compound; system; method; remark; out-of-plane electric field in the film (negative if it opposes the polarization) [MV/cm]
(111)-oriented polar orthorhombic Hf₀.₅Zr₀.₅O₂ (space group Pca2_1) between short-circuited (0001)-oriented ruthenium electrodes; 6 cation planes thick, ordered alloy, hcp Ru strained to fit the film, abrupt single-domain model, polarization counted from cubic fluorite, with 1/4 O removed for each outermost cation at its top interface, polarized away from the top interface; TASK on r²SCAN+rVV10 geometries; not checked against measurements; 2.6
wurtzite Al₀.₆₇Sc₀.₃₃N(0001) thin-film capacitor with its top and bottom Al(111) electrodes shorted together; 8 cation planes thick, ordered alloy with zigzag chains of the rarer cation, fcc Al strained to fit the film, abrupt single-domain model, with 1 N removed and 1 O added for each outermost cation at its top interface, polarized away from the top interface; PBEsol on r²SCAN+rVV10 geometries; not checked against measurements; 2.6
a shorted capacitor of polar (Pca21) ZrO2 (001) between Hf-ended HfN(111) electrodes; 8 cation planes thick, rock-salt HfN strained to fit the film, abrupt single-domain model, polarization counted from cubic fluorite; PBEsol on r²SCAN+rVV10 geometries; "not checked against measurements; a band edge is near the Fermi level in r2SCAN+rVV10, so carriers may spill into the film"; -3.3
a shorted capacitor of polar (Pca21) Hf0.5Zr0.5O2 (001) between Ti-ended TiN(111) electrodes; 8 cation planes thick, ordered alloy, rock-salt TiN strained to fit the film, abrupt single-domain model, polarization counted from cubic fluorite, with 1/2 O removed for each outermost cation at its top interface, polarized toward the top interface; r²SCAN+rVV10; "not checked against measurements; the film became distorted at an interface"; -1.3
zero-bias junction of w-Al₀.₇₅Sc₀.₂₅N(0001) with C-terminated TaC(111) on both sides; 8 cation planes thick, ordered alloy with zigzag chains of the rarer cation, rock-salt TaC strained to fit the film, abrupt single-domain model; RPBE on r²SCAN+rVV10 geometries; not checked against measurements; 4.0
wurtzite Al₀.₆₇Sc₀.₃₃N(0001) thin-film capacitor with its top and bottom Ir(111) electrodes shorted together; 8 cation planes thick, ordered alloy with zigzag chains of the rarer cation, fcc Ir strained to fit the film, abrupt single-domain model; LDA on r²SCAN+rVV10 geometries; not checked against measurements; 2.3
orthorhombic (Pca2_1) Hf₀.₅Zr₀.₅O₂(001) ferroelectric capacitor with Ti-terminated TiC(111) electrodes at zero bias; 8 cation planes thick, ordered alloy, rock-salt TiC strained to fit the film, abrupt single-domain model, polarization counted from cubic fluorite; TASK on r²SCAN+rVV10 geometries; "not checked against measurements; the film became distorted at an interface"; -2.3
CoAl(001)/PbTiO₃(001)/CoAl(001) capacitor (P4mm film, Co-terminated electrodes) under short-circuit boundary conditions; 17 cation planes thick, ending in TiO2, CsCl-type CoAl strained to fit the film, abrupt single-domain model; RPBE on r²SCAN+rVV10 geometries; "not checked against measurements; carriers spilled into the film in r2SCAN+rVV10, so barriers and fields reflect a pinned band edge, not the interface"; -3.2